Calculated properties

| formula | symmetry | system | theory | remark | result |
|---|---|---|---|---|---|
| gaseous CH2 | - | name: methylene | binary-encounter-Bethe (BEB) theory on G0W0 levels//ωB97X-D3(BJ) | not checked against measurements | electron energy at the peak of the ionization cross section 72 eV |
| bare monoclinic HfO2(-111) | - | surface O atom (bonded to 2 Hf, and to S of the adsorbate; 0.2 Å above the adsorbate-free surface's top heavy atom) beside reacted SOCl2 (split into ClOS (on Hf and O) and Cl (on Hf)), coverage 0.76 per nm² | r2SCAN on r2SCAN+rVV10 geometries | other products may be lower | Bader charge of O (ground state) -1.34 e; Bader charge of O (with the core hole, counting its charge) -0.81 e |
| diamond cubic silicon | Fd3̄m | Se at a substitutional site (Se(Si)), neutral, 1e20 defects/cm³ | HSE06 (partly with r2SCAN force constants) + T-matrix and Boltzmann transport | the same calculation in r2SCAN missed its lab check; rough, as its electronic state depends on the k-points; the force constants are rough | mean phonon-defect scattering rate from the force-constant change alone (1 THz) 0.36 ns⁻¹; mean phonon-defect scattering rate from the force-constant change alone (1.5 THz) 2.1 ns⁻¹; mean phonon-defect scattering rate from the force-constant change alone (2 THz) 8.6 ns⁻¹; mean phonon-defect scattering rate from the force-constant change alone (3 THz) 120 ns⁻¹; mean phonon-defect scattering rate from the force-constant change alone (4 THz) 130 ns⁻¹; mean phonon-defect scattering rate from the force-constant change alone (6 THz) 85 ns⁻¹ |
| HF₂⁻-induced rupture of the Ge–Ge bond in the model germanium cluster Ge(GeH₃)₂(OH)-GeH₃ in water with NH₄⁺ present | - | 3 further explicit waters, etchant at 1 mol/L, its parts already together, an alternative to the lowest path found, associative path | ωB97M-V/SMD//B3LYP-D4 | this method missed its lab check; rough, as a constrained structure stands in for a saddle; ωB97M-V's barriers for Ge and SiGe are far above those from measured etch rates | Gibbs energy barrier at 25 °C (largest rise from the reactants or any minimum reached first) 134.1 kJ/mol |
| short-circuited TiN(111)/ZrO₂(001)/TiN(111) capacitor with a polar Pca2_1 film and Ti-terminated electrodes | - | 8 cation planes thick, rock-salt TiN strained to fit the film, abrupt single-domain model, polarization counted from cubic fluorite, with 1/2 F added for each outermost cation at its top interface, polarized toward the top interface | TASK on r2SCAN+rVV10 geometries | not checked against measurements | out-of-plane electric field in the film (negative if it opposes the polarization) -0.1 MV/cm |
| α-cristobalite SiO₂(101) surface with 4.9 single silanol groups per nm² | - | band of the C-H stretch of CH bonded to two C and Hf (4 modes per cell) at the reacting site after the step O-H* + Hf(MeCp)2Me(OMe) → O-Hf(MeCp)Me(OMe)* + MeCpH, 1.6 nm² cell | GGA-PBEsol | such values missed their lab check in r2SCAN+rVV10; the product may have lower forms | harmonic wavenumber (intensity-weighted mean) 3131 cm-1 |
| AlPt | P2₁3 | free-standing (100) nanofilm (thickness 1.22 nm), 10 atomic layers, both faces Al/Pt-terminated and cut 0.92 Å above the next Al/Pt layer, with 4.2 N atoms/nm² adsorbed in an ordered layer on the top face | r²SCAN | not checked against measurements; the adsorbed layer is unstable against desorbing as molecules | adsorption energy per N atom (against ½ N2, negative if bound, without zero-point energy) 0.73 eV |
| 4-cation-layer (0001) free-standing slab of La₂O₃ in the hexagonal P-3m1 phase | - | indexed on a 3.9 × 3.9 × 6.1 Å cell, 2×2 cell, with 1 NH3 taken up on each face per 53 Å² cell | PBEsol on r2SCAN+rVV10 geometries | not checked against measurements; sensitive to the arrangement of H | magnitude of the difference between its faces' vacuum levels 0.00 eV |
| α-PdCl2(110) | - | reaction Pd* + 2 Cl* + en(g) → Pd vacancy + PdCl2(en)(g) (en = ethylenediamine) at a top Pd atom (originally bonded to 4 Cl), 1.55 nm² cell | RPBE//r2SCAN+rVV10 | not checked against measurements | overall reaction energy per atom removed 0.03 eV |
| N_O defect near the interface between amorphous HfO₂ and the amorphous In₃GaZn₂O₈ beneath it | - | 0.5 Å into the amorphous HfO2 from interface 1, at a site bonded to 2 Hf + 1 In + 1 Zn | HSE | one site in one model | net spin moment (charge state +3) 0.00 μB; length of the N atom's shortest bond, to O (charge state +3) 1.420 Å; intrinsic atomic orbital (IAO) charge of the N atom (charge state +3) -0.19 e |
| ZrF₄ in amorphous form | - | reaction Zr* + 4 F* + Ga(NMe2)3(g) → Zr vacancy + ZrF3(NMe2)(g) + GaF(NMe2)2(g) at a top Zr atom (originally bonded to 6 F), 1.39 nm² cell | HSE06-D3(BJ)//r2SCAN+rVV10 | r2SCAN+rVV10 missed its lab check on which materials etch; one site of one small amorphous model | overall reaction energy per atom removed 3.11 eV |
| β-Si₃N₄(0001) with NH₂ and NH coverages of 6.0 and 6.0 nm⁻² | - | band of the antisymmetric N-H stretch of NH2 bonded to Hf (the lower in wavenumber of 2 such; one mode per cell) at the reacting site after the step N-H* + N-Hf(NH2)3* → (N)2Hf(NH2)2* + NH3 (earlier: HfCl4 binds at N-H and loses Cl as HCl, then NH3 replaces the grafted group's Cl with NH2, releasing HCl (three times)), 1.5 nm² cell | r2SCAN+rVV10 | such values missed their lab check in r2SCAN+rVV10; the product may have lower forms | harmonic wavenumber 3538 cm-1; anharmonic wavenumber (Morse estimate) 3379 cm-1; harmonic wavenumber with D in place of H 2603 cm-1 |
| Rh(OH)Cl₂···H₂O precursor complex on the gas-phase protolysis pathway to Rh(OH)₂Cl + HCl | - | singlet | ωB97X-D3(BJ) | a ground state's spin is unsure | entropy at 298 K and 1 bar relative to the separated reactants -147.5 J/(mol K) |
| Mo at the coincidence interface of Ir(111) with O-terminated α-quartz SiO2(0001) | - | one solute atom per 0.83 nm², matched at 13:4 surface cells, rotated by 13.9°, SiO2 strained by -0.4% and -0.4% | r²SCAN | not checked against measurements; an idealized interface, with no sites tried inside the SiO2; the partner has distorted; the fracture surfaces are metastable; the bare oxygen-rich face may have a lower form | free-surface segregation energy from a substitutional site in bulk Ir (negative if bound) (solute on the Ir fracture surface) -0.42 eV |
| CHCF adsorbed on the Ir(100) surface | - | - | detailed balance with unit sticking on rev-vdW-DF2 | this method missed its lab check on binding energies | log10 of the desorption rate constant in s⁻¹ (200 °C) -29.1; log10 of the desorption rate constant in s⁻¹ (300 °C) -21.0; log10 of the desorption rate constant in s⁻¹ (400 °C) -15.3 |
| hydroxylated monoclinic ZrO2(-111), with 4.5 bridging OH per nm² | - | surface O atom (bonded to H and Zr, and to Hf of the adsorbate; 0.4 Å above the adsorbate-free surface's top heavy atom) beside intact adsorbed HfCp(NMe2)3, coverage 0.75 per nm² | r2SCAN on r2SCAN+rVV10 geometries | partly dissociated, with a bond stretched by over 18%; at best metastable, as a reacted form is lower; a bond of the surface opens | Bader charge of O (ground state) -1.37 e; Bader charge of O (with the core hole, counting its charge) -0.87 e |